vdW-DF3-opt2 gives CdPO3 (P-31m, trigonal) a cell volume per atom of 14.1 A^3/atom. r²SCAN gives Au2Be (I4/mmm, tetragonal) a cell volume per atom of 14.3 A^3/atom.